Simulation summary

amorphous InGaZnO4, O atom (bonded to 2 In and 2 Ga; 3.74 Å from the defect) at interstitial H (charge +1; as a hydroxyl; nearest metals Zn at 2.2 Å, Zn at 2.4 Å, Zn at 2.7 Å, In at 2.7 Å and In at 2.9 Å) by DFT-r2SCAN (remark: not checked against measurements; a learned potential made the glass; without the cell's charged background, about 0.2 eV higher per unit of positive charge; with the core hole its sign may differ) → O 1s binding energy shift without final-state effects, relative to the O average in the defect-free film 0.43 eV, O 1s binding energy shift in the initial-state approximation, relative to the same atom without the defect 0.53 eV